HfO2/SiO2 on s-Si0.75Ge0.25(001) (pseudomorphic to Si), interstitial H (charge -1; 1.3 Å into the amorphous SiO2 from the Si0.75Ge0.25/SiO2 interface at the channel's lower face; nearest its centre are H at 0.0 Å, Si at 1.5 Å and H at 2.3 Å) in a stack | PBEsol on HSE06 geometries (remark: atoms' shifts narrowly missed their lab check; one small model of the interface; the alloy is an ordered stand-in) | initial-state Si 2p binding energy shift due to the defect, for a single atom 1.5 Å from the defect centre: -0.52 eV | initial-state O 1s binding energy shift due to the defect, for a single atom 2.5 Å from the defect centre: -0.31 eV | initial-state O 1s binding energy shift due to the defect, for a single atom 2.7 Å from the defect centre: -0.19 eV | initial-state O 1s core-electron binding energy shift (ΔCEBE) induced by the defect on one atom lying 3.0 Å from its centre, the lower in value of 2 classes at that radius: -0.07 eV | change in O 1s binding energy on introducing the defect (initial-state model, single atom, higher in value of 2 kinds of site 3.0 Å from the defect centre): 0.07 eV | initial-state Ge 2p binding energy shift due to the defect, for a single atom 3.1 Å from the defect centre: -0.25 eV
SiO2 layer on the (001) surface of silicon, regular Si-Si bond with added 2 F (charge 0; 1.1 Å into the amorphous SiO2 from the interface; nearest its centre are Si at 1.2 Å, F at 1.4 Å and O at 1.5 Å) in a stack | PBEsol on HSE06 geometries (remark: atoms' shifts narrowly missed their lab check; one small model of the interface; atoms move off their sites) | initial-state Si 2p binding energy shift due to the defect, for a single atom 1.2 Å from the defect centre: 0.42 eV | initial-state O 1s binding energy shift due to the defect, for a single atom 1.5 Å from the defect centre: -0.15 eV | initial-state O 1s core-electron binding energy shift (ΔCEBE) induced by the defect on one atom lying 1.9 Å from its centre, the lower in value of 2 classes at that radius: -0.11 eV | change in O 1s binding energy on introducing the defect (initial-state model, single atom, higher in value of 2 kinds of site 1.9 Å from the defect centre): -0.01 eV | initial-state Si 2p binding energy shift due to the defect, for a single atom 2.7 Å from the defect centre: 0.61 eV | initial-state Si 2p binding energy shift due to the defect, for a single atom 2.8 Å from the defect centre: -0.02 eV